DFT results

A surface Hf atom (bonded to 6 O, and to F of the adsorbate; 1.9 Å below the adsorbate-free surface's top heavy atom; one of 2 alike) beside reacted NF3 (split into FNO (with O from the slab, with no bond to the surface) and 2 × F (on Hf)) on hydroxylated m-HfO2(-111) with 2.3 terminal OH, 2.3 bridging OH and 2.3 H2O per nm² (coverage 0.76 × 10¹⁴ cm⁻²) was studied in r2SCAN on r2SCAN+rVV10 geometries (remark: other products may be lower), where its Bader charge on Hf in the ground state equals 2.68 e, its Hf Bader charge (core-hole state, incl. hole charge) equals 2.86 e and its initial-state ΔBE(Hf 4f7/2) range across like atoms (max − min) equals 0.29 eV.